Br bound to the C vacancy in TaC (space group Fm-3m) (Br coordination: 6 Ta + 12 C) was studied in PBEsol on rescaled r2SCAN geometries (remark: not checked against measurements; the small cell strains the interstitial, raising its energy), where its binding energy of interstitial Br to the vacancy (positive if they attract, without zero-point energy) equals 5.57 eV and its binding energy of interstitial Br to the vacancy (positive if they attract, with zero-point energy from r2SCAN) equals 5.57 eV.

Within RPBE on rescaled r2SCAN geometries, Br bound to the V vacancy in VSi₂ (space group P6₂22) (Br coordinated by 4 V and 8 Si, one Si displaced from its lattice site onto the V sublattice) (remark: not checked against measurements; the lowest interstitial has a host atom off its site, which may take a high barrier to reach; in the undisturbed crystal it would dissolve less, bind to vacancies much more strongly and perhaps move faster) is found to have a binding energy of interstitial Br to the vacancy (positive if they attract, without zero-point energy) of 3.80 eV and a binding energy of interstitial Br to the vacancy (positive if they attract, with zero-point energy from r2SCAN) of 3.80 eV.

Within PBEsol on rescaled r2SCAN geometries, Br bound to the Al vacancy in TiAl (space group P4/mmm) (Br coordination: 8 Ti + 4 Al) (remark: not checked against measurements; run without spin, though r2SCAN would give the crystal moments) is found to have a binding energy of interstitial Br to the vacancy (positive if they attract, without zero-point energy) of 4.34 eV and a binding energy of interstitial Br to the vacancy (positive if they attract, with zero-point energy from r2SCAN) of 4.37 eV.